[GGA-PBEsol] Cu8Co (I4/mmm, no. 139), on the lattice of Cu8Al: density of states within about 0.2 eV of the Fermi level = 0.729 states/eV per atom, spin polarisation near the Fermi level = -57.56 %, largest spin moment on one atom = 1.201 μB
[r2SCAN meta-GGA] CsY2TlSe4 (P-6m2), +0.5% uniaxial strain along [0001] (remark: without LO-TO splitting): top optical phonon = 229 cm⁻¹
[GGA-PBEsol] BeSnP2 (I-42d): calculated smallest direct gap = 0.962 eV
[r2SCAN+SOC] AgIrZn2 (I-4m2): density of states within about 0.2 eV of the Fermi level = 0.439 states/eV per atom, mean Fermi velocity = 5.596 10⁵ m/s
[r2SCAN meta-GGA] Sc2MoAl2Ga (C2/m, no. 12): density of states within about 0.4 eV of the Fermi level = 0.654 states/eV per atom, highest zone-centre vibration of the computed cell = 427.6 cm⁻¹, energy of mixing from Sc2MoAl3 and Sc2MoGa3 in the R-3m structure = -7.756 meV/atom
[GGA-PBEsol] Pb2HfZrO6 (P1, no. 1): lattice constant a = 4.120 Å, lattice constant b = 5.842 Å, lattice constant c = 5.915 Å, density = 9.100 g/cm³, mean distance to the nearest neighbour = 2.114 Å, shortest distance from Zr to its first shell of neighbours = 1.998 Å
[PET-OMat-S (machine-learned potential)] Ti2HfBi (P4/mmm, no. 123): lowest optical phonon at the zone centre (negative if imaginary) = 93.05 cm⁻¹
[GGA-PBEsol] GeSi10C (P3m1, no. 156), -3% biaxial strain in the (0001) plane (remark: without LO-TO splitting): top optical phonon = 714 cm⁻¹